DFT results

Crystal & Symmetry & System & Theory & Result \\
\hline
C$_{12}$H$_{28}$NiP$_2$Se$_4$ & P2$_1$/c, No. 14 & 4.5 GPa & r²SCAN+rVV10 & theoretical smallest direct gap 1.367 eV \\
1T-PtS2 & P-3m1 & +1% biaxial strain in the (10-10) plane & LMBJ & hole effective mass (harmonic mean over directions) 0.663 m₀ \\